Formula  Space group  Method  Remark  Formation energy per atom [eV per atom]  observed
B2NP  P-6m2  DFT-PBE  doubtful: it includes the strain energy of another functional's geometry  0.19  -
orthorhombic GeBi2Se2Te2  Imm2, orthorhombic  DFT-PBEsol  -  -0.13  -
RbLiS2  P3m1  PET-OMat-S (machine-learned potential)  -  -0.73  -
trigonal Al10WTi  P312, trigonal  rSCAN  -  -0.20  -
orthorhombic PdSi  Pmmn, orthorhombic  DFT-PBE  doubtful: it includes the strain energy of another functional's geometry  -0.41  PdSi (Pnma): formation enthalpy = -54 kJ/mol
orthorhombic Hf2CaSrO6  Pmm2, orthorhombic  revTPSS  doubtful: it includes the strain energy of another functional's geometry  -3.34  -
rhombohedral CrPtSTe  R3m, rhombohedral  PET-OMat-S (machine-learned potential)  doubtful: it includes the strain energy of another functional's geometry  -0.14  -
Hf2ZrTiO8  I-42m  DFT-PBE  -  -3.40  -
CoTe  P63/mmc  rSCAN  doubtful: it includes the strain energy of another functional's geometry  0.05  formation enthalpy = -37.6 kJ/mol (NiAs type, 298 K)
Mg2LaPO2  I4/mmm  SevenNet-l3i5 (machine-learned potential)  -  -2.07  -
orthorhombic InPt2P  Pmn2_1, orthorhombic  DFT-PBEsol  -  -0.46  -
β-Sb2O3  -  DFT-PBE  doubtful: it includes the strain energy of another functional's geometry  -1.32  formation enthalpy = -708.6 kJ/mol, or -1.469 eV/atom (valentinite, 298.15 K)
trigonal SnCuCeH  P-3m1, trigonal  DFT-PBE  -  -0.46  -
tetragonal ScSi2NbO8  I-4m2, tetragonal  DFT-PBEsol  doubtful: it includes the strain energy of another functional's geometry  -3.00  -
cubic RuPd3  Pm-3m, cubic  SevenNet-l3i5 (machine-learned potential)  -  0.22  -
PbGeH8  Amm2  DFT-PBEsol  -  0.21  -
tetragonal TiO2  I4/m, tetragonal  SevenNet-0 (machine-learned potential)  -  -3.07  TiO2 (phase not stated): formation enthalpy = -944.7 kJ/mol, or -3.264 eV/atom (298 K)
monoclinic TiWTe4  Cm, monoclinic  rev-vdW-DF2  -  -0.29  -
MgLaLuO4  I4mm  DFT-PBE  -  -3.07  -
tetragonal AuNaF4  I4/mcm, tetragonal  DFT-PBE  -  -1.72  -
orthorhombic AlGa2As3  C222, orthorhombic  r2SCAN+D3(BJ)  doubtful: it includes the strain energy of another functional's geometry  -0.48  -
PVSe4  P-6m2  DFT (LDA)  doubtful: it includes the strain energy of another functional's geometry  -0.26  -
orthorhombic NbTaC2  Ama2, orthorhombic  DFT (LDA)  doubtful: it includes the strain energy of another functional's geometry  -0.24  -
Mg4TiSiO8  F-43m  SCAN  -  -3.18  -
monoclinic Ni2TeCS2  P2_1, monoclinic  DFT (LDA)  doubtful: it includes the strain energy of another functional's geometry  0.18  -
monoclinic TiLa3O6  Pm, monoclinic  DFT-PBE  -  -3.27  -
monoclinic GaSb11  Cm, monoclinic  DFT-r2SCAN  doubtful: it includes the strain energy of another functional's geometry  0.05  -
1T-PtSe2  -  MACE-MPA-0 (machine-learned potential)  doubtful: it includes the strain energy of another functional's geometry  -0.35  -
monoclinic CrW2Ta2Hf  C2/m, monoclinic  PET-OMat-S (machine-learned potential)  -  0.13  -
cubic Mn3Cr4LuO12  Im-3, cubic  PBE+U  -  -2.42  -
BiSbSe3  C2  PET-OMAD-S (machine-learned potential)  -  -0.23  -
monoclinic Pb3Ge5  Pm, monoclinic  DFT-PBE  -  0.23  -